## Zr2VAl3 in R-3m, (01-12) surface
r²SCAN results
surface energy: 2.1 J m⁻²

## tetragonal PtCdZn2 in I4/mmm
r²SCAN results
shear modulus of elasticity: 30 GPa
modulus of elasticity in tension: 83 GPa